First-principles data

1. tetragonal AlAuCa(100) (P4/nmm, #129), 19.3 Å film: r²SCAN+SOC vacuum work function 3.58 eV
2. monoclinic MnS6F2 (C2/m, #12): HSE12s (remark: not the ground state) directionally averaged hole effective mass (harmonic mean) 2.173 m0, highest spin magnetic moment among all atomic sites 4.508 Bohr magnetons
3. tetragonal Rh2V5Ta (P-4m2, #115), Mn on the Ta site, 1 in 4: DFT-r2SCAN (remark: doubtful) density of states N(E) averaged over approximately EF ± 0.4 eV 0.892 states/eV per atom, spin polarization near the Fermi level 0.63 %, total magnetic moment per cell 1.475 Bohr magnetons, highest spin magnetic moment among all atomic sites 2.783 Bohr magnetons
4. cubic NiCu5Se8 (F-43m, #216): PET-OMat-S (machine-learned potential) Poisson's ratio (Voigt–Reuss–Hill average) 0.414, longitudinal wave speed cL in a polycrystal 4.065 km s⁻¹, transverse sound velocity vt of the polycrystalline aggregate 1.556 km s⁻¹, Debye temperature from elastic constants 196.1 K